DFT results

| formula | method | remark | electron barrier [eV] | hole barrier [eV] |
|---|---|---|---|---|
| Ti2AlC(0001) (P6_3/mmc) contact on CaZn2P2(0001) (P-3m1) | r²SCAN+rVV10 with HSE06 band edges | this method failed a lab check: a barrier's change between two metals on one substrate | 0.559 | 0.937 |
| Cu6Sn5(001) (C2/c) contact on HgCdTe2(100) (P-4m2) [zincblende (110)] | r²SCAN+rVV10 with HSE06 band edges | this method failed a lab check: a barrier's change between two metals on one substrate | -0.120 | 0.552 |
| Hf3Te2(001) (I4/mmm) contact on TiPtGe(100) (F-43m) | r²SCAN+rVV10 with HSE06 band edges | this method failed a lab check: a barrier's change between two metals on one substrate | 1.13 | 0.377 |
| niobium(100) (Im-3m) contact on barium telluride (100) (Fm-3m) | r²SCAN+rVV10 with HSE06 band edges | this method failed a lab check: a barrier's change between two metals on one substrate | 0.139 | 1.90 |